Calculated properties

[PBEsol] isolated W adatom on Ru(0001) with 25% Zn in the top layer (remark: not checked against measurements; the added element's arrangement is assumed): activation energy for adatom hopping along the easiest direction = 1.808 eV
[CCSD(T)//ωB97X-D3(BJ)] gas-phase ion-pair formation e⁻ + InMe2(NEtMe) → InMe(NEtMe)⁺ + CH3⁻ + e⁻ (remark: not checked against measurements): minimum energy thermochemically required for the reaction at 0 K = 8.60 eV
[r2SCAN+rVV10] compacted SiO2 glass, reaction Si-O + NH3 → Si-NH2 + H-O of one molecule with one Si-O bond, transition state for attack on a representative 1.61 Å Si–O bond, attacked Si coordinated by 4 O, leaving O by 2 Si at 148° to that bond (remark: the glass is a bond-switching model; a higher saddle may lie on the way): net Bader charge of the silicon atom under attack = 3.21 e, net Bader charge on the departing O = -1.50 e, Bader charge on the N atom of the molecule = -1.56 e, partial charge (Bader) on the transferred H = 0.63 e
[ωB97M-V/C-PCM//B3LYP-D4] the aqueous cleavage of the Si-Ge bond of SiH2(OH)-GeH3 (a cluster model of SiGe) by OH⁻ with N(CH3)4⁺, 3 further explicit waters, etchant at 1 mol/L, its parts already together, associative path (remark: this method missed its lab check): product-complex free energy at 25 °C, referenced to the free reactants = -102.1 kJ mol⁻¹
[PBE0-D3(BJ)//ωB97X-D3(BJ)] gaseous La(NMe2)3, name: tris(dimethylamido)lanthanum (remark: not checked against measurements): ionization energy without geometry relaxation = 6.58 eV, adiabatic ionization energy = 6.37 eV, vertical electron affinity (VEA) = 0.27 eV, adiabatic electron affinity (AEA) = 0.42 eV, anion vertical detachment energy = 0.52 eV
[HSE06 ΔSCF on r2SCAN+rVV10 geometries] AlN(10-10) slab with each top Al terminated by a single NH2 and each top N by a single H, surface N atom (bonded to 2 H and Al, and to Ti of the adsorbate; 0.1 Å above the adsorbate-free surface's top heavy atom) beside the adsorbed product of the step N-H* + TiCl4 → N-TiCl3* + HCl, adsorption density 1.08 nm⁻² (remark: its lab check passed, but had no case like this; the product may have lower forms): N 1s BE (vs. E_vac of the adsorbate-free surface, one-point calibration to experiment) = 402.41 eV, N 1s binding energy shift relative to the substrate peak = 1.47 eV
[HSE06 at r2SCAN's lattice] ordered Hf0.5Zr0.5O2 (space group Pc, monoclinic), La_Zr-Si_Hf, polar orthorhombic phase, Hf and Zr in alternate (001) planes, charge -1, C1 symmetry, local vibrational mode: the 2nd highest of 3 (remark: its lab check passed, but had no case like this; may lie within the host's longitudinal optical band): harmonic frequency = 837 cm^-1
[RPBE//r2SCAN+rVV10] (OH + H)/Si0.5Ge0.5(100) (one Si–OH and one Ge–H per dimer, alternate sides of the row), etch step (*Ge)2(*GeH)Si(OH) + HF(g) + H2O(g) → (*Ge)2SiF(OH) + *GeH2 + H2O(g) (HF breaking the Si-Ge dimer bond, with H2O as the proton's relay), site: Si, initial bonds: O 1.66 Å, Ge 2.39 Å, Ge 2.39 Å, Ge 2.46 Å, bond broken: 2.46 Å, cell area: 1.22 nm² (remark: r2SCAN+rVV10 missed its lab check on barriers; one random arrangement of the alloy): activation barrier relative to the adsorbed reactants = 1.19 eV, E(TS) − E(separated reactants) = 0.55 eV, reverse activation energy from an intermediate = 1.63 eV, overall activation barrier including desorption (largest uphill energy difference from any state to a later one) = 1.19 eV
[r2SCAN] amorphous Ga-Zn-O with Ga:Zn = 1:5, O atom (bonded to 2 Ga and 1 Zn; 3.31 Å from the defect) at an O vacancy (charge 0; the missing O was bonded to 1 Ga and 3 Zn; nearest metals Ga at 1.6 Å, Zn at 1.7 Å, Zn at 2.6 Å, Zn at 2.8 Å and Ga at 3.2 Å) (remark: such values missed their lab check; a learned potential made the glass; the sign means little, as η is near 1): C_Q (e²qQ/h) of ¹⁷O = -4.97 MHz, η_Q = 0.92
[PBEsol] Ruddlesden-Popper Sr5Ti4O13 with 1 Ti replaced by Sn per 2 formula units, stress-free, space group P1, the ideal Ruddlesden-Popper cell's axes a ≤ b (remark: not checked against measurements): lattice parameter a = 3.898 angstrom, lattice constant b = 3.898 angstrom, unit-cell edge length c = 36.061 angstrom, formula-unit volume = 273.99 Å^3, average bond angle at the anions bridging octahedra = 172.9 deg
[rev-vdW-DF2//r2SCAN+rVV10] (110) NiF2, reaction Ni(NH3)* + NH3(g) → Ni(NH3)2* at a top Ni atom (originally bonded to 5 F), 1.20 nm² supercell (remark: not checked against measurements; its electronic state is in doubt): ligand-uptake reaction energy = -0.20 eV
[r2SCAN+rVV10] NH2/NH-terminated β-Si3N4(0001) (6.0 NH2 nm⁻², 6.0 NH nm⁻²), band of the antisymmetric N-H stretch of weakly hydrogen-bonded NH2 bonded to Si (6 modes per cell) at the reacting site before the step N-H* + HfBr4 → N-HfBr3* + HBr, 1.5 nm² surface cell: bond length averaged over the stretching bonds = 1.011 angstrom, interatomic force constant along the bond axis, from the Cartesian Hessian = 41.8 eV/Å², hydrogen-bonded H···N separation = 2.24 angstrom
[PBEsol on HSE06 geometries] Al0.25Ga0.75N/GaN(0001) with the Al0.25Ga0.75N coherently strained to the substrate, N vacancy (charge -1; 6.2 Å into the GaN from the interface at the N face (000-1) of GaN; nearest its centre are Ga at 1.8 Å, Ga at 1.8 Å and Ga at 1.8 Å) in a stack (remark: atoms' shifts narrowly missed their lab check; one small model of the interface; the alloy is an ordered stand-in): mean initial-state N 1s core-level shift (CLS) in binding energy due to the defect for 4 atoms at 3.3 Å from its centre = -0.47 eV, defect-induced initial-state N 1s core-level shift for one atom 3.4 Å from the defect center = -0.61 eV
[PBEsol on rescaled r2SCAN geometries] TaAs (space group I41md), free-standing 1.17 nm thick (001) film, 8 atomic layers, unlike faces with the top one Ta-terminated, with 8.4 H atoms/nm² adsorbed in an ordered layer on the top face, 300 K, current along the more conductive in-plane <100> axis (remark: not checked against measurements): Sharvin conductance per unit width with E_F shifted by -0.2 eV = 8.01 G₀/nm, Sharvin conductance per unit width with E_F shifted by -0.1 eV = 8.37 G₀/nm, Sharvin conductance per unit width with E_F shifted by +0.1 eV = 5.42 G₀/nm, Sharvin conductance per unit width with E_F shifted by +0.2 eV = 4.50 G₀/nm
[r2SCAN] hafnon (HfSiO4), Ge_Hf center, M_tot = 1 μ_B at q = -1, M_tot = 0 μ_B at q = -2 (remark: one charge is never the lowest (negative U); such energies were too low in their lab check): E_em for electron capture at q = -1 (vertical, if radiative) = 1.40 eV, vertical defect-to-conduction-band transition energy, initial charge -2 = 4.01 eV, vertical emission energy for radiative capture of a hole by the defect in charge state -2 = 1.98 eV, optical ionization energy (vertical) for hole detrapping from charge -1 = 4.59 eV
[HSE06] h-BN (space group P6_3/mmc, hexagonal), C_B-v_N, at the measured lattice, charge -1, spin 1/2, about C1 symmetry, nucleus: B with 3 N at 1.42 to 1.47 Å, 2.42 Å from the atom with the most spin (remark: this charge is never the stable one): boron-11 quadrupole coupling constant (QCC) = 3.68 MHz, quadrupolar asymmetry parameter η_Q = 0.03, Voronoi spin population of the atom = 0.029 electrons, N_s↑ − N_s↓ in the atom's PAW sphere = 0.001 electrons, p-projected spin magnetization within the atom's PAW sphere = 0.017 electrons
[LAK on r2SCAN geometries] amorphous In-Ga-O with In:Ga = 1:5, O atom (bonded to 1 In and 2 Ga; 3.82 Å from the defect) at interstitial H (charge +1; as a hydroxyl; nearest metals Ga at 2.5 Å, In at 2.6 Å, Ga at 2.6 Å, In at 2.6 Å and Ga at 2.7 Å) (remark: such values missed their lab check; a learned potential made the glass): C_Q (e²qQ/h) of ¹⁷O = 5.55 MHz
[PBEsol ΔSCF on r2SCAN+rVV10 geometries] (-111)-oriented monoclinic ZrO2 after surface hydroxylation (4.5 × 10¹⁴ OH/cm² in bridging sites), C atom (bonded to H, C and N; 2.9 Å above the adsorbate-free surface's top heavy atom) of intact adsorbed imidazole, adsorption density 0.75 nm⁻² (remark: its lab check passed, but had no case like this): C 1s BE (vs. E_vac of the adsorbate-free surface, one-point calibration to experiment) = 291.09 eV
[optB88-vdW on rev-vdW-DF2 geometries] Si(111), with one OH on each top Si atom, ordered monolayer of the aminosilane C12H29NSi (O-H* + R-SiMe2(NMe2) → O-SiMe2R* + HNMe2, R = octyl) (remark: this kind of calculation missed its lab check; at one density or more, includes a rearrangement of the surface): coverage Γ of lowest E per molecule (tested at 2.23, 2.61 and 3.13) = 2.61 molecules/nm²
[r2SCAN+rVV10 with HSE06 band edges] ordered AlSb0.75As0.25 (space group P-43m, cubic), N_As center, alloy with ordered site occupancies, growth conditions best suited to forming the defect, μ_N − μ_N(elemental) = -2.87 eV, μ_As − μ_As(elemental) = -0.74 eV (remark: the defect may not keep this charge in a larger cell; not checked against measurements): formation energy E_f of the defect with charge +2 for a Fermi level at the top of the valence band = 3.90 eV, formation energy E_f of the defect with charge +1 for a Fermi level at the top of the valence band = 3.31 eV, formation energy E_f of the defect with charge -1 for a Fermi level at the top of the valence band = 4.40 eV, formation energy E_f of the defect with charge -2 for a Fermi level at the top of the valence band = 6.24 eV
[PBEsol ΔSCF on r2SCAN+rVV10 geometries] clean monoclinic HfO2(-111) slab, O atom (bonded to Mo) of intact adsorbed MoOCl4, adsorption density 0.76 nm⁻² (remark: its lab check passed, but had no case like this; less sure, as electrons probably drifted into a level that the hole pulls down): O 1s BE (vs. E_vac of the adsorbate-free surface, one-point calibration to experiment) = 536.77 eV, O 1s binding energy shift relative to the substrate peak = 1.12 eV
[r2SCAN] amorphous In-Ga-Zn-O (In:Ga:Zn = 3:1:1), 12 non-hydroxyl O atoms (those within 4 Å of the defect) at interstitial H (charge +1; as a hydroxyl; nearest metals In at 2.4 Å, Zn at 2.5 Å, Zn at 2.6 Å, In at 2.6 Å and In at 2.6 Å) (remark: not checked against measurements; a learned potential made the glass; without the cell's charged background, about 0.2 eV higher per unit of positive charge): average initial-state O 1s BE shift vs. the same atoms in the defect-free cell = 0.14 eV
[PBEsol on r2SCAN+rVV10 geometries] short-circuited W(110)/ZrO2(001)/W(110) capacitor with a polar Pca2_1 film, 8 cation planes thick, bcc W strained to fit the film, abrupt single-domain model, polarization counted from cubic fluorite, with 1/2 N added for each outermost cation at its top interface, polarized toward the top interface (remark: not checked against measurements): n-type Schottky barrier shift at the top interface with respect to the stoichiometric case = -0.41 eV
[r2SCAN] ZrSi2 (space group Cmcm, orthorhombic), Co_Zr center, chemical-potential range limited by precipitation of the pure elements or by vacancies forming spontaneously, without other compounds as competing phases (remark: not checked against measurements): dissolution energy of Co from bulk Co (Zr-rich) = 2.80 eV, dissolution energy of Co from bulk Co (Si-rich) = 1.22 eV